According to optB88-vdW//rev-vdW-DF2, CHCHCHC adsorbed on Ir(111) with an N precoverage of 3.9 nm⁻² (A = 1.03 nm²) (remark: the same calculation in rev-vdW-DF2 missed its lab check on clean surfaces) has a formation energy referenced to gas-phase CH4 and H2 of 4.57 eV and an E_ads − E_ads(clean surface), positive if weaker of 0.84 eV.
According to hybrid DFT (HSE06), a missing nitrogen atom with 2 added hydrogen atoms near the Si(001)/Si2N2O interface (Si side of interface 1, d = 0.2 Å) (remark: one site in one model; not checked against measurements) has a binding energy of 2 H relative to free atoms (positive = bound), in charge state 0 before and after of 4.91 eV, a binding energy of 2 H relative to free atoms (positive = bound), in charge state -1 before and after of 4.68 eV and an energy released on binding 2 free H atoms, E_F = E_CBM of Si of 4.68 eV.
According to r2SCAN on HSE06 geometries, Al on Zr's site next to F on O's site in HfZrO4 (space group Pc) (polar orthorhombic phase, Hf and Zr in alternate (001) planes, charge +1, spin 1/2, on the O site with 2 Hf and 1 Zr at a mean 2.11 Å, about C1 symmetry, nucleus: O with 2 Zr at 2.00 to 2.25 Å and 1 Hf at 2.13 Å, 2.78 Å from the atom with the most spin) (remark: a lower, rearranged state exists; in a test radical the isotropic part was over 25% off the all-electron value) has a ¹⁷O isotropic hyperfine coupling constant of -8.36 MHz and an anisotropic part b of the ¹⁷O hyperfine interaction (A∥ = a_iso + 2b) of -6.82 MHz.
According to LAK on r2SCAN geometries, a Ga atom (bonded to 5 O; 3.82 Å from the defect) at an O vacancy with one H 3.4 Å away (charge -1; as H on metal; the missing O was bonded to 1 Ga and 2 Zn; the metals nearest to the vacant site are Zn at 1.6 Å, Zn at 1.7 Å, Zn at 2.1 Å, Zn at 2.2 Å and Zn at 3.3 Å) in amorphous In-Ga-Zn oxide (In:Ga:Zn = 1:1:4) (remark: such values missed their lab check; a learned potential made the glass; it may ionize in a larger cell; metals trap two of the electrons, and in HSE06 such forms are almost never as stable as charge +1; includes a lasting rearrangement of the glass) has a ⁷¹Ga quadrupole coupling C_Q (eQV_zz/h) of 11.2 MHz.